First-principles data

We ran PBEsol on the (10-10) surface of CmCl3 (space group P63/m) (12.7 Å film) and found that its largest atomic spin magnetic moment is 6.675 μB. We ran PBEsol on the (010) face of monoclinic LiLa2ReO6 (space group P21/c) (11.3-Å-thick slab) (remark: doubtful: differences from other cells or methods may come from unequal k-meshes, smearings or other settings) and found that its largest atomic spin magnetic moment is 1.171 μB. We ran r2SCAN on tetragonal Ti4Ir2Co4NiPtAl4 (space group I-42m) and found that its largest atomic spin magnetic moment is 1.459 μB and its ΔE_mix vs. P-4m2 Ti2IrCo2PtAl2 and P-4m2 Ti2IrCo2NiAl2 is 1.457 meV/atom. We ran HSE06 on the (10-11) face of corundum-type V2O3 (space group R-3c) (4.0-Å-thick slab) and found that its largest atomic spin magnetic moment is 1.748 μB. We ran PBEsol on a neutral H interstitial in Fr2PdH6 (space group Fm-3m) (36-atom cell) (remark: doubtful: two programs disagree under PBEsol) and found that its largest atomic spin magnetic moment is 0.817 μB. When a 2D slab of monoclinic VPt2SSe5 (space group Cm) (number of layers: 1) is calculated with LDA, the largest atomic spin magnetic moment is 1.147 μB. We ran r2SCAN on trigonal Zr2TiVS8 (space group P-3m1) and found that its largest atomic spin magnetic moment is 1.331 μB. When the (11-20) face of O3-NaCoO2 (4.3-Å-thick slab) is calculated with HSE06, the largest atomic spin magnetic moment is 2.906 μB. We ran HSE12s on a (100) film of La3GeN (about 10 Å thick (on the ordered crystal's own axes), with Gd for the outermost La) and found that its largest atomic spin magnetic moment is 6.924 μB. When a (100) film of Rb2NaMnF6 (about 12 Å thick) is calculated with AM05, the largest atomic spin magnetic moment is 3.579 μB. When the (001) face of orthorhombic CoTeO3 (space group Pnma) (5.3-Å-thick slab) is calculated with r2SCAN (remark: not the ground state), the largest atomic spin magnetic moment is 2.546 μB. When a Na-on-Ba substitution (site 2 of 2) in trigonal Ba3HfSn2O9 (space group P-3m1) (substituted fraction x = 1/9) is calculated with PBEsol, the largest atomic spin magnetic moment is 0.045 μB. When KCrS2O8 (space group P-3) is calculated with TASK, the largest atomic spin magnetic moment is 3.033 μB. When the (11-20) surface of NaNiO6I (space group P312) (9.9 Å film) is calculated with HISS, the largest atomic spin magnetic moment is 0.835 μB. We ran r2SCAN on an Ir-on-Ta substitution in rhombohedral Ba2LaTaO6 (space group R-3) (substituted fraction x = 1/4) (remark: doubtful) and found that its largest atomic spin magnetic moment is 1.020 μB. When the (10-10) face of hexagonal FrMnBr3 (space group P63/mmc) (19.8-Å-thick slab) is calculated with r2SCAN (remark: not the ground state), the largest atomic spin magnetic moment is 4.602 μB. When the (110) surface of CoAsO4 (space group Imma) (4.0 Å film) is calculated with r2SCAN, the largest atomic spin magnetic moment is 1.726 μB. We ran PBEsol on the (010) face of monoclinic Li3OsO4 (space group C2/m) (5.8-Å-thick slab) (remark: not the ground state; doubtful: the cell isn't fully relaxed) and found that its largest atomic spin magnetic moment is 1.325 μB. When cubic Rb2CdNiF6 (space group Fm-3m) is calculated with LMBJ (remark: not the ground state), the largest atomic spin magnetic moment is 1.883 μB. We ran r2SCAN+rVV10 on the (111) face of cubic Co6BSn2 (space group Fm-3m) (8.6-Å-thick slab) and found that its largest atomic spin magnetic moment is 1.627 μB. When monoclinic MnBiS2Br (space group C2/m) is calculated with r2SCAN+rVV10 (remark: not the ground state), the largest atomic spin magnetic moment is 4.521 μB. We ran HSE06 on a C-on-O substitution (6-fold site) in trigonal Ba3SrTa2O9 (space group P-3m1) (with 11.1% carbon) (remark: doubtful: differences from other cells or methods may come from unequal k-meshes, smearings or other settings) and found that its largest atomic spin magnetic moment is 1.247 μB. We ran MGGAC on the (100) surface of BaMnAs2O8 (space group C2/m) (8.1 Å film) (remark: not the ground state) and found that its largest atomic spin magnetic moment is 2.722 μB. We ran HSEsol on triclinic Pd3Bi2MnO8 (space group P-1) and found that its largest atomic spin magnetic moment is 2.840 μB.